With PBEsol, we obtain for cubic perovskite CsCaF3 [No. 221] (-2% biaxial strain in the (001) plane) a computed minimum direct band gap of 7.306 eV.
With r2SCAN, we obtain for VN [No. 186] (on the lattice of AlN) (remark: without LO-TO splitting) a maximum zone-center phonon frequency (no LO-TO splitting) of 668 cm⁻¹.